DFT results

Q: What does r²SCAN+rVV10 give for BaZrN2(001) on a Na3OCl(100) substrate?
A: The work of separation W_sep is 0.682 J/m^2, the shortest interfacial contact distance is 2.50 Å and the interface dipole potential is -0.762 eV.